Simulation summary

GaFeMnMo (F-43m) by PBEsol → theoretical E_g 0.00 eV
SnZn3Y4 (R-3m) by HSEsol → theoretical E_g 0.00 eV
TiHoGe (P4/nmm), (001) slab, 7.6 Å film by PBEsol → theoretical E_g 0.00 eV
SrGeTeO6 (P312), (11-20) slab, 10.2 Å film by PBEsol → theoretical E_g 1.69 eV
Pd3Pt5 (P4/mmm) by HSE06 → theoretical E_g 0.00 eV
antimony thiophosphate (C222_1), (110) slab, 5.4 Å film by HSE06 → theoretical E_g 3.25 eV
Ag3K2RbC6 (C2/m) by N12-SX → theoretical E_g 3.31 eV
SrTl3, (111) film, about 8 Å thick, with Ba for the outermost Sr by PBEsol+SOC → theoretical E_g 0.00 eV
RbErO2 (R-3m), (11-20) surface, 3.4 Å film by HSE06 → theoretical E_g 3.53 eV
Zn5Co6Hf (Cmmm), (010) slab, 6.1 Å film by BEEF-vdW → theoretical E_g 0.00 eV
TlCs2Sb (Imm2) by r2SCAN+D3(BJ)-ATM+SOC → theoretical E_g 0.18 eV
In3BNP3 (Cm) by B3LYP → theoretical E_g 1.07 eV